cubic CsSrF3 (110) surface [Pm-3m, no. 221], top layer half a plane of F, then CsSrF, from the bulk band edges / HSE06 / electron affinity: 0.55 eV
cubic ordered AlSb0.75As0.25 (210) surface [P-43m, no. 215], top layer Al, then SbAs, from the bulk band edges / HSE06 / electron affinity: 3.69 eV
cubic ordered Mg0.25Zn0.75S (210) surface [P-43m, no. 215], top layer Mg (out of MgZn), then half a plane of S, half a plane of Zn and 2 S, from the bulk band edges / HSE06 / electron affinity: 3.26 eV
orthorhombic Zn2AlO2N (010) surface [Cmc2_1, no. 36], top layer AlN, then Zn2O2, from the bulk band edges / HSE06 / electron affinity: 3.57 eV
Co2(OH)3Cl [C2/m], (31-1) surface, ending in OHCl over 2 Co, from the bulk band edges / HSE06 / electron affinity: 3.04 eV
tetragonal EuCuTeF (102) surface [P4/nmm, no. 129], top layer CuF, then Te, from the bulk band edges / HSE06 / electron affinity: 2.00 eV
monoclinic MnSe2O5 (11-1) surface [C2/c, no. 15], top layer O, then Se, from the bulk band edges / HSE06 / electron affinity: 2.33 eV
rhombohedral Sr7Zr(BO3)6 (11-20) surface [R-3, no. 148], top layer O, then half a plane of Sr and Sr, from the bulk band edges / r2SCAN / electron affinity: -0.29 eV
C21H13CdNO4 [P-1], (1-10) surface, ending in O (out of O2H) over 2 H, CH, OH (out of O2H) and H, from the bulk band edges / r2SCAN+rVV10 / electron affinity: 3.61 eV
monoclinic NiMnSc2O6 (010) surface [P2_1/c, no. 14], top layer O, then O and Sc, from the bulk band edges / HSE06 / electron affinity: 3.72 eV
triclinic BaFe2(PO4)2 (001) surface [P1, no. 1], top layer half a plane of Ba, then O, P and 2 O, from the bulk band edges / HSE06 / electron affinity: 0.35 eV
cubic Ba2CaSeO6 (100) surface [Fm-3m, no. 225], top layer O, then 2 Ba, from the bulk band edges / HSE06 / electron affinity: 0.68 eV
triclinic Ba3Si2B6O16 (011) surface [P-1, no. 2], top layer half a plane of Ba, then B, from the bulk band edges / HSE06 / electron affinity: -1.37 eV
AsPO4 [Pnma], (001) surface, ending in 2 O (out of PO2) over As, P (out of PO2) and O, from the bulk band edges / r2SCAN+rVV10 / electron affinity: 2.32 eV
NaH2AsO4·H2O [P21/m], (101) surface, ending in half a plane of H over 2 O, from the bulk band edges / r2SCAN+rVV10 / electron affinity: 2.77 eV
SrRhTeO6 [P-31c], (10-12) surface, ending in 4 O over RhTe, from the bulk band edges / r2SCAN / electron affinity: 5.47 eV
clinopyroxene CoGeO3 (001) surface, top layer O, then O, O and Ge, from the bulk band edges / r2SCAN+U / electron affinity: 4.69 eV
monoclinic Ba5SrO6 (131) surface [C2/m, no. 12], top layer Ba5SrO6, then Ba5SrO6, from the bulk band edges / HSE06 / electron affinity: 0.52 eV
monoclinic BaGe2F6 (11-1) surface [C2/c, no. 15], top layer F, then Ge (out of GeF), F (out of GeF), F and Ge, from the bulk band edges / HSE06 / electron affinity: 1.74 eV
monoclinic CsC2O2 (001) surface [C2/m, no. 12], top layer Cs, then 2 O, from the bulk band edges / HSE06 / electron affinity: 0.45 eV
cubic Tl4SrMn3F12 (310) surface [Im-3m, no. 229], top layer 2 F (out of 3 F), then Tl2Mn2F2, from the bulk band edges / r2SCAN+U / electron affinity: 2.37 eV
melilite-type Ba2MgGe2O7 (100) surface, top layer O, then Ba, from the bulk band edges / HSE06 / electron affinity: 2.35 eV
BaRh2Ge4S6 [Pbca], (010) surface, ending in half a plane of Ba over S, from the bulk band edges / HSE06 / electron affinity: 0.56 eV
tetragonal ordered CdTe0.25Se0.5S0.25 (001) surface [I-42m, no. 121], top layer half a plane of Cd, then TeS, from the bulk band edges / HSE06 / electron affinity: 4.24 eV
hexagonal Sc2(HPO3)3 (10-11) surface [P6_3/m, no. 176], top layer H, then O and ScPO2, from the bulk band edges / r2SCAN / electron affinity: 2.40 eV
monoclinic ZnWO4 (11-1) surface [P2_1/c, no. 14], top layer 2 O, then O, from the bulk band edges / r2SCAN / electron affinity: 5.79 eV
hexagonal MoN2 (10-10) surface [P-6m2, no. 187], top layer 2 N, then Mo, from the bulk band edges / HSE06 / electron affinity: 4.00 eV
orthorhombic NH4NaSO4·2H2O (100) surface [P2_12_12_1, no. 19], top layer O (out of NaO), then half a plane of H, Na (out of NaO), O, NH3SO, H2O3, 2 H, 2 H, H2O3, NH3SO, O, NaO, 2 H, NaO and O, from the bulk band edges / HSE06 / electron affinity: 0.70 eV
Ag2HgSiS4 [I-42m], (110) surface, ending in half a plane of Ag over S, from the bulk band edges / r2SCAN / electron affinity: 5.49 eV
HfSnO4 [Cmmm], (010) surface, ending in O over HfSnO2, from the bulk band edges / HSE06 / electron affinity: 5.02 eV
cubic V4SiSe4S4 (100) surface [F-43m, no. 216], top layer 2 Se, then 2 S, from the bulk band edges / HSE06 / electron affinity: 4.50 eV
SrLa2Ta2N6 [I4/mmm], (001) surface, ending in half a plane of Sr over 2 N, from the bulk band edges / HSE06 (remark: The ionisation energy lies outside the usual range, so it may be wrong) / electron affinity: 0.44 eV